Calculated properties

amorphous HfO2 with 6.7×10¹⁴ OH/cm², reaction OH* + toluidine → C7H8N* + H2O (toluidine = p-toluidine), A = 1.19 nm², P = 10 Pa by transition-state theory on rev-vdW-DF2//r2SCAN+rVV10 (remark: this method missed its lab check on sticking probabilities; one patch of a glass that a learned potential made; with estimated vibrations) => E_a(from adsorbed state, 250 °C) in the Arrhenius rate law 0.93 eV, log k (base 10, k in s⁻¹) for the surface reaction from the adsorbed state at 250 °C 3.8, log10 of the reaction probability at 250 °C -8.2
amorphous SiO2 with 4.1×10¹⁴ OH/cm², reaction O-H* + HfI4 → O-HfI3* + HI at a full inhibitor layer of acetic acid (bound by AcOH + OH* → C2H3O2* + H2O; 3.4 per nm²), less one molecule per cell,, A = 1.45 nm², P = 10 Pa by transition-state theory on HSE06-D3(BJ)//r2SCAN+rVV10 (remark: not checked against measurements; an unconfirmed saddle; one patch of a glass that a learned potential made; the slab has a lower form; with estimated vibrations) => E_a(from adsorbed state, 250 °C) in the Arrhenius rate law 0.57 eV, log k (base 10, k in s⁻¹) for the surface reaction from the adsorbed state at 250 °C 7.6, log10 of the backward rate constant (s⁻¹) at 250 °C 8.7, log10 of the reaction probability at 250 °C 0.0